Compound	Symmetry	Case	Functional	Remark	Surface energy per unit area [J m-2]
CaIr2Zn4	I4/mmm	(101) surface, 8.2 Å film	DFT-PBEsol	-	1.6
(10-10)-oriented intermetallic Ag7Cu2 surface	P-3m1	9.8 Å film	DFT-PBEsol	-	1.1
(101)-oriented intermetallic SrLa4 surface	I4/mmm	11.0 Å film	optB88-vdW	doubtful: it includes the strain energy of another functional's geometry	1.0
nickel bismuth telluride NiBiTe	Pmn21	(100) face, 11.9 Å film	rVV10	doubtful: it includes the strain energy of another functional's geometry	0.8
(110)-oriented intermetallic Nb3V surface	Fm-3m	6.8 Å film	DFT-PBEsol	-	2.4
(11-20)-oriented MgAs2O6 surface	P-31m	7.2 Å film	DFT-PBEsol	-	1.4
calcium nickel antimonide Ca6NiSb2	P-62m	(10-10) face, 7.1 Å film	MS-PBEl	doubtful: it includes the strain energy of another functional's geometry	0.5
(010)-oriented Eu2CN2Cl2 surface	C2/m	10.3 Å film	PET-OMat-S (machine-learned potential)	-	0.4
(311)-oriented intermetallic BaBi3 surface	Pm-3m	4.6 Å film	r2SCAN+SOC	doubtful: it includes the strain energy of another functional's geometry	0.4
(100)-oriented Zr6B2CS3 surface	C2/m	22.5 Å film	DFT-PBEsol	-	1.3
(110)-oriented intermetallic MnRuCoSn surface	F-43m	6.4 Å film	MACE-MPA-0 (machine-learned potential)	-	1.6
(11-20)-oriented Y2CF2 surface	P-3m1	7.3 Å film	HSE03+SOC	doubtful: it includes the strain energy of another functional's geometry	1.5